Compound	Theory	Remark	Reaction energy E_rxn, non-interacting separate adsorbates [eV]
reaction AlH(EtCp)* → AlH* + (EtCp)* on Al-terminated Ni2Al3(10-11)	rev-vdW-DF2	this method puts whole depositions too far uphill	-0.77
reaction Ir(Cp)* → Ir* + (Cp)* on Ir(100)	RPBE//rev-vdW-DF2	this method puts whole depositions too far uphill	0.44
decomposition of chemisorbed or physisorbed HCHO to surface-bound HCO and H on Al/Ru-terminated RuAl(110)	r2SCAN+rVV10//rev-vdW-DF2	not checked against measurements; the slab's lower magnetic state isn't used	-0.65
reaction Ti(N(CH3)2)3(Cp)* → Ti(CH3NCH2)(N(CH3)2)2(Cp)* + H* on N/Ti-terminated TiN(100)	r2SCAN+rVV10//rev-vdW-DF2	this method puts whole depositions too far uphill	-0.09